With r²SCAN shifted to the HSE06 gap with spin–orbit coupling, we obtain for monoclinic CdCl8Pb2Sn [P2/m] a refractive index extrapolated to infinite wavelength of 2.06, an ε_inf of 4.23, a n at 589 nm of 2.15, a Δn(λ → ∞) of 0.038, a Δn(589 nm) of 0.029 and a reciprocal dispersive power of 14.